Simulation summary

ε-Cu15Si4, at 300 kelvin
functional: DFT (r2SCAN)
frequency below which heat is carried (50%): 47 cm-1
frequency below which heat is carried (90%): 114 cm-1

tetragonal BiOSe (I4/mmm, no. 139), p-type carriers
functional: r²SCAN + spin-orbit coupling
remark: The undoped crystal's own electrons and holes change the coefficient by 10 μV/K or more up to 10¹⁹ per cm³ at 600 K and up to 10²⁰ at 900 K, and the second set's often at heavier doping and lower temperature too. Those values, of which some even have their sign reversed, hang on the gap, and on giving electrons and holes the same relaxation time. r2SCAN usually makes a gap too narrow. HSE06 gives these bands a gap of 0.86 eV
Seebeck coefficient at 900 K (doping 1e+18 per cm³): -142 μV/K
Seebeck coefficient at 900 K (doping 1e+19 per cm³): -8 μV/K
Seebeck coefficient at 900 K (doping 1e+20 per cm³): 346 μV/K
Seebeck coefficient at 900 K (doping 1e+21 per cm³): 184 μV/K

cubic ordered GaSb0.75As0.25 (P-43m, no. 215)
functional: r²SCAN and r²SCAN+rVV10
static permittivity: 16.4
experimental value: GaSb0.75As0.25 (alloy): static permittivity 13.6 (film, 77 K, spectral thermal emittance)

monoclinic Sr6TeSe2S3 (C2/m, no. 12)
functional: hybrid DFT (HSE06)
electronic permittivity: 4.58
refractive index: 2.14
birefringence: 0.011
reflectance below the gap: 0.132
electronic polarisability: 46.5 Å³ per formula unit

monoclinic K3VO2(SO4)2 (P2_1, no. 4), conduction-band electrons
functional: HSE06 + spin-orbit coupling
remark: The electrons are so heavy that they may hop rather than move in bands, which the calculation assumes
Seebeck coefficient at 300 K (doping 1e+18 per cm³): -788 μV/K
Seebeck coefficient at 300 K (doping 1e+19 per cm³): -590 μV/K
Seebeck coefficient at 300 K (doping 1e+20 per cm³): -391 μV/K
Seebeck coefficient at 300 K (doping 1e+21 per cm³): -186 μV/K

cubic MgSc2O4 (Fd-3m, no. 227)
functional: DFT (r2SCAN)
vibrational free energy (50 K): 70 meV/atom
vibrational free energy (100 K): 70 meV/atom
vibrational free energy (200 K): 64 meV/atom
vibrational free energy (298 K): 52 meV/atom
vibrational free energy (600 K): -22 meV/atom
vibrational free energy (1000 K): -175 meV/atom

orthorhombic Li2PdP2O7 (Imma, no. 74), at 600 kelvin
functional: DFT (r2SCAN)
cubic forces at classical thermal displacements percent of harmonic: 20
four phonon percent of heat carrying phonons scattering: 23
tunnelling percent of conductivity: 22

tetragonal ScZr3Sb2 (I4mm, no. 107), at 300 kelvin
functional: DFT (r2SCAN)
frequency below which heat is carried (50%): 71 cm-1
frequency below which heat is carried (90%): 160 cm-1